At the DFT-HSE06 level, Al4C2SSe in I-4 shows a theoretical lowest direct bandgap of 2.299 eV.

According to HSEsol, Ba2SrS3 in Immm has a theoretical lowest direct bandgap of 3.260 eV.

At the r2SCANh level, In3Al2P3As2 in Imm2 shows a theoretical lowest direct bandgap of 2.000 eV.

At the HISS level, ReNCl4 in I4 (at 4 GPa) shows a theoretical lowest direct bandgap of 2.314 eV.

Experiment gives In0.5Ga0.5P (alloy, F-43m) a band gap of 1.98 eV. At the HISS level, ordered In0.5Ga0.5P in Pmn21 shows a theoretical lowest direct bandgap of 2.055 eV.

At the DFT-HSE06 level, InAlAsSb in Pmm2 shows a theoretical lowest direct bandgap of 0.808 eV.

According to r2SCAN+rVV10, TiSnS4 in I-4 (same cell size and shape as HfSnS4) has a theoretical lowest direct bandgap of 1.462 eV.

According to DFT-HSE06, Hf2N2Se in P63/mmc (+1.5% (0001) biaxial strain, out-of-plane dimension fixed) has a theoretical lowest direct bandgap of 2.722 eV, a strain energy per atom of 8.676 meV per atom and an average in-plane stress (σxx + σyy)/2 (tensile > 0) of 5.988 GPa.